DFT results

According to r²SCAN+rVV10, CaAg2PuCl8 (P2/m) has a volume of 26.3 Å³ per atom.